First-principles data

Crystal  Symmetry  Case  Functional  Remark  Result
orthorhombic Li₃Na₃TePo₂  No. 44  -  optB86b-vdW  -  electron effective mass m* 0.18 m₀
orthorhombic Ge₂S₃Te  No. 31  on the lattice of Sn2S3Te  rVV10  -  nearest-neighbor distance averaged over all atoms 2.480 Å; average distance from the Ge site to its 6 nearest neighbors 2.689 Å
orthorhombic Tl₂ICl  No. 38  -  rVV10  doubtful  largest Tl–ligand distance in the first coordination shell 3.811 Å
rhombohedral RuLa₂Te  No. 166  -  DFT-r2SCAN  -  frequency of the lowest Γ-point optical mode (negative values denote imaginary frequencies) -92.73 cm⁻¹
cubic spinel In₂CdO₄  -  -0.5% uniaxial strain along [001]  DFT-r2SCAN  -  frequency of the lowest Γ-point optical mode (negative values denote imaginary frequencies) 85.50 cm⁻¹
tetragonal Rh₄CuCoTi₆  No. 139  -  DFT-HSE06  doubtful  net magnetic moment μ 0.23 μB per atom
LuScNb2O8  Cm  on the lattice of LuAlNb2O8  TPSSh  -  calculated E_g (direct) 4.837 eV
tetragonal Cd₂RbCsP₂  No. 99  -1.6% biaxial strain in the (001) plane  DFT-r2SCAN  -  mean atomic volume 28.6 Å³ per atom
tetragonal AuNbTa₂  No. 123  -  DFT-r2SCAN  without LO-TO splitting  maximum zone-center phonon frequency (no LO-TO splitting) 232 cm⁻¹
NaKZnS2  P3m1  -  AFQMC  -  cohesive energy 2.664 eV per atom
rhombohedral AlZnBa₂  No. 160  -  DFT-HSE06  -  frequency of the lowest Γ-point optical mode (negative values denote imaginary frequencies) 46.91 cm⁻¹
trigonal HfSn₄S₄Se₆  No. 156  on the lattice of Sn4GeS4Se6  r2SCAN0  -  calculated E_g (direct) 2.680 eV
orthorhombic InAlMgS₄  No. 16  -  r2SCAN+D3(BJ)  -  ⟨ε_∞⟩ 4.624; orientationally averaged refractive index in the long-wavelength limit 2.150
orthorhombic PtPd₂Cs₂Se₄  No. 69  -1.5% biaxial strain in the (010) plane  DFT-r2SCAN  -  calculated band gap 1.26 eV
Mn2RhB2  Cmmm  -  MGGAC  -  net magnetic moment μ 1.38 μB per atom
NaAlHf2O6  R3  -  evGW0@PBEsol  -  calculated band gap 7.26 eV